When a surface Zr atom (bonded to 6 O, and to S of the adsorbate; 1.7 Å below the adsorbate-free surface's top heavy atom) beside reacted EtSH (split into C2H5S (on Zr) and H (on O)) on hydroxylated monoclinic ZrO2(-111), with 4.5 bridging OH per nm² (coverage 0.75 per nm²) is calculated with PBEsol ΔSCF on r²SCAN+rVV10 geometries (remark: its lab check passed, but had no case like this; other products may be lower; less sure for a transition metal in a compound), the Zr 3d5/2 chemical shift referenced to the substrate's own Zr 3d5/2 line is -0.20 eV.